CrVO4-type InPO4 was studied in hybrid DFT (HSE06), where its theoretical direct band gap equals 4.76 eV, its theoretical band gap in the presence of spin-orbit coupling equals 4.48 eV, its crystal density equals 4.73 g/cm³ and its energy relative to competing phases equals -50 meV/atom. Experiment gives it a band gap of 4.5 eV (orthorhombic) and a density of 4.9 g/cm³. orthorhombic CaPtIn (Pnma, No. 62) was studied in r2SCAN+rVV10, where its particle elongation (Gibbs–Wulff construction) equals 1.05, its flatness of the minimum-surface-energy crystal shape equals 1.08, its largest {hkl} Wulff area fraction equals 21 %, its ⟨γ⟩_Wulff equals 1.11 J m⁻², its formation energy at a particle size of 5 nm equals -0.731 eV per atom and its equilibrium crystal shape (ECS) sphericity Ψ equals 0.96. Within DFT (r2SCAN), RbAg2SbS4 (P3221) is found to have a formation energy per atom of -0.5 eV per atom. Within DFT (r2SCAN), interstitial S in HfNb5C6 (C2/m) is found to have a change in total cell magnetisation on addition of one sulfur atom of 0.00 μB. rhombohedral Bi2Se3 was studied in hybrid DFT (HSE06), where its theoretical band-gap energy equals 0.8 eV. When it is measured, the band gap is 0.27 eV (tetradymite, 298 K). hexagonal CaNbB4 (P6/mmm, No. 191) was studied in DFT (PBEsol), where its K0 equals 195 GPa. Within r2SCAN+U, PtVO4 (I41md) is found to have a largest site-resolved magnetic moment of 0.88 μB, a μ0M of 0.00 T and a ferromagnetic stabilization energy relative to the lowest competing magnetic order of -4 meV per magnetic atom. orthorhombic FeBeB (Cmcm, No. 63) was studied in DFT (r2SCAN), where its K0 equals 187 GPa. the orthorhombic HfTi2C (1 5 0) surface (Cmmm, No. 65) was studied in DFT (r2SCAN), where its surface energy σ equals 2.1 J m⁻². trigonal In2MoO6 (P321, No. 150) was studied in r2SCAN+rVV10, where its cell volume per atom equals 12 Å^3/atom. Within DFT (r2SCAN), monoclinic Sr5Si2N6 (C2/c, No. 15) is found to have a formation energy per atom of -1.2 eV per atom. BiScSe3 (P21/m) was studied in DFT (r2SCAN), where its formation energy per atom equals -1.2 eV per atom.